Simulation summary

* oxidative addition (OA) saddle point of the gas-phase reaction Ru(CO)4 + HCl → RuHCl(CO)4, on the singlet surface: ωB97X-D3(BJ) Cl-H distance (breaking bond) 1.45 Å, Cl-H Mayer bond order (breaking bond) 0.59, Ru-Cl distance (forming bond) 2.59 Å, Ru-Cl Mayer bond order (forming bond) 0.47, Ru-H distance (forming bond) 1.83 Å, Ru-H Mayer bond order (forming bond) 0.35
* oxidative addition reaction Co(CO)2(NO) + HCl → CoHCl(CO)2(NO) in the gas phase: ωB97X-D3(BJ) (remark: spin-contaminated; the path may end in a higher isomer of the product) Cl-H distance (broken bond, in the product) 3.71 Å, Cl-H Mayer bond order (broken bond, in the product) 0.03, Co-Cl distance (new bond in the product) 2.25 Å, Co-Cl Mayer bond order (new bond in the product) 0.86, Co-H distance (new bond in the product) 1.47 Å, Co-H Mayer bond order (new bond in the product) 0.81
* reactant complex of the gas-phase oxidative addition Rh(acac)(cod) + HCl → RhH(acac)(cod)Cl, singlet; acac: acetylacetonate, cod: 1,5-cyclooctadiene: ωB97X-D3(BJ) Cl-H distance (bond that the reaction breaks) 1.32 Å, Cl-H Mayer bond order (bond that the reaction breaks) 0.90, Rh-Cl distance (bond that the reaction forms) 4.41 Å, Rh-Cl Mayer bond order (bond that the reaction forms) 0.00, Rh-H distance (bond that the reaction forms) 3.25 Å, Rh-H Mayer bond order (bond that the reaction forms) 0.00
* reactant complex for gas-phase oxidative addition of HCl to RuCl2(CO)2 to give RuHCl3(CO)2, singlet state: ωB97X-D3(BJ) Cl-H distance (bond that the reaction breaks) 1.31 Å, Cl-H Mayer bond order (bond that the reaction breaks) 0.89, Ru-Cl distance (bond that the reaction forms) 2.49 Å, Ru-Cl Mayer bond order (bond that the reaction forms) 0.42, Ru-H distance (bond that the reaction forms) 2.74 Å, Ru-H Mayer bond order (bond that the reaction forms) 0.00
* oxidative addition reaction IrCl(CO)3 + HCl → IrHCl2(CO)3 in the gas phase: ωB97X-D3(BJ) (remark: the path may end in a higher isomer of the product) Cl-H distance (broken bond, in the product) 4.02 Å, Cl-H Mayer bond order (broken bond, in the product) 0.12, Ir-Cl distance (new bond in the product) 2.43 Å, Ir-Cl Mayer bond order (new bond in the product) 0.61, Ir-H distance (new bond in the product) 1.59 Å, Ir-H Mayer bond order (new bond in the product) 0.79
* the gas-phase oxidative addition PtCl2(CO)2 + HCl → PtHCl3(CO)2: ωB97X-D3(BJ) Cl-H distance (broken bond, in the product) 2.75 Å, Cl-H Mayer bond order (broken bond, in the product) 0.00, Pt-Cl distance (new bond in the product) 2.32 Å, Pt-Cl Mayer bond order (new bond in the product) 0.78, Pt-H distance (new bond in the product) 1.53 Å, Pt-H Mayer bond order (new bond in the product) 0.83